DFT results

NbTi$_5$O$_{12}$ (C2/m) ((001) biaxial strain, ε$_∥$ = -2.4%, ε$_⊥$ = 0) was studied in GFN1-xTB (tight binding), where its total energy per atom referenced to zero strain equals 11.56 meV/atom and its mean in-plane stress σ$_∥$ (positive = tensile) equals -8.753 GPa.